Calculated properties

CH2CH(ads) → C2H2(ads) + H(ads) on Si-terminated NbSi2(10-12) by r2SCAN+rVV10//rev-vdW-DF2 (remark: not checked against measurements) → reaction energy with each species adsorbed separately -0.14 eV
Ru(CO)2(ads) → Ru(CO)(ads) + CO(ads) on N-covered Ru(0001), initial N coverage 3.9 atoms nm⁻², slab area 1.02 × 10⁻¹⁴ cm² per cell by harmonic transition-state theory on r2SCAN+rVV10//rev-vdW-DF2 (remark: the same calculation in rev-vdW-DF2 missed its lab check on clean surfaces' barriers; the barrier may be too high, as the path starts above the reactants' lowest state; the search may have missed a lower arrangement of the layer) → 200 °C forward rate constant, log10(k/s⁻¹) 5.8, 300 °C forward rate constant, log10(k/s⁻¹) 7.0, 400 °C forward rate constant, log10(k/s⁻¹) 7.8, base-10 logarithm of the per-site reverse rate constant in s⁻¹ at 300 °C and unit coverages 8.7
gaseous FeBr2(CO)4, name: dibromotetracarbonyliron by binary-encounter-Bethe (BEB) theory on Hartree-Fock orbitals with an ωB97M-V threshold (remark: not checked against measurements; Hartree-Fock's electronic state may differ from DFT's) → total electron impact ionisation cross-section at 70 eV 21.4 Å², total electron impact ionisation cross-section at 100 eV 21.1 Å², total electron impact ionisation cross-section at 200 eV 17.3 Å², total electron impact ionisation cross-section at 500 eV 10.5 Å², total electron impact ionisation cross-section at 1000 eV 6.52 Å²
low-cristobalite SiO2 (101) facet terminated by single silanols at 4.9/nm², C atom (bonded to 3 H and In; one of 3 alike) of intact adsorbed InMe3, areal coverage of 0.61 per square nanometer by r2SCAN+rVV10 → bond length d(C-H) 1.09 Å, bond length d(C-In) 2.18 Å, vertical position with respect to the top non-H surface atom prior to adsorption 1.2 Å